r²SCAN gives cubic RuNi3Si8 [Pm-3m, No. 221] (ε_biax = +1.6% in the (001) plane) (remark: doubtful) an elastic strain energy of 2.849 meV/atom.
PBEsol predicts that tetragonal ordered MgS0.8Te0.2 [I-4m2, No. 119] (ε_biax = +2% in the (001) plane) has a minimum optical phonon frequency ω_min at the Γ point (imaginary modes negative) of 50.84 cm⁻¹, a direction-averaged optical dielectric constant of 4.569, a polarization-averaged long-wavelength refractive index of 2.138 and an optical birefringence (extraordinary minus ordinary) of -0.004.
r²SCAN gives Ti2MoSi [Ama2] (remark: doubtful) a λ of 0.896 and an average distance an electron travels between collisions at room temperature of 1.279 nm.
BLYP predicts that trigonal Si5C [P3m1, No. 156] has an average DOS within approximately ±0.2 eV of the Fermi level of 0.057 states/eV per atom.